First-principles data

| compound | space group | system | functional | result | experiment |
|---|---|---|---|---|---|
| hexagonal chromium niobium carbide CrNbC<sub>2</sub> | P-6m2, No. 187 | - | DFT (PBE) | density 7.020 g/cm³; mean distance to the nearest neighbour 2.119 Å; lattice constant a 2.903 Å; lattice constant c 5.475 Å; mean distance from the Cr site to its 6 nearest neighbours 2.072 Å | - |
| tetragonal thallium sodium nickel fluoride TlNaNiF<sub>4</sub> | I4mm, No. 107 | - | DFT (PBEsol) | density 5.913 g/cm³; mean distance to the nearest neighbour 2.136 Å; lattice constant a 3.984 Å; lattice constant c 12.81 Å; mean distance from the Tl site to its 9 nearest neighbours 2.830 Å | - |
| KY3S3TeSe | P-6 | - | DFT (PBEsol) | density 2.867 g/cm³; mean distance to the nearest neighbour 2.651 Å; lattice constant a 9.750 Å; lattice constant c 4.282 Å; mean distance from the K site to its 3 nearest neighbours 2.867 Å | - |
| B1 ScN | - | +3% (001) biaxial strain | DFT (PBE) | density 4.085 g/cm³; mean distance to the nearest neighbour 2.221 Å; shortest distance from N to its first shell of neighbours 2.221 Å; longest distance from N to its first shell of neighbours 2.323 Å; strain normal to the (001) plane -1.531 % | unstrained ScN (cubic, Fm-3m): density 4.21 g/cm³ (theoretical density) |
| hexagonal rubidium gold selenide Rb<sub>5</sub>AuSe<sub>3</sub> | P-62m, No. 189 | - | DFT (PBE) | density 3.717 g/cm³; mean distance to the nearest neighbour 3.089 Å; lattice constant a 9.295 Å; lattice constant c 5.143 Å; mean distance from the Au site to its 3 nearest neighbours 2.644 Å | - |
| tetragonal ordered CdSe<sub>0.5</sub>Te<sub>0.5</sub> | P-4m2, No. 115 | - | DFT (PBE) | density 5.420 g/cm³; mean distance to the nearest neighbour 2.749 Å; lattice constant a 4.543 Å; lattice constant c 6.404 Å; shortest distance from Cd to another atom 2.717 Å | - |
| CuAlO2 | R3m | - | DFT (PBEsol) | density 4.625 g/cm³; mean distance to the nearest neighbour 1.822 Å; lattice constant a 3.117 Å; lattice constant c 15.69 Å; mean distance from the Al site to its 4 nearest neighbours 1.828 Å | CuAlO2 (delafossite, R-3m): density 5.06 g/cm³ |
| Ru2Si5 | P4/mmm | - | DFT (PBE) | density 5.365 g/cm³; mean distance to the nearest neighbour 2.384 Å; lattice constant a 2.846 Å; lattice constant c 26.19 Å; mean distance from the Ru site to its first shell of neighbours 2.572 Å | - |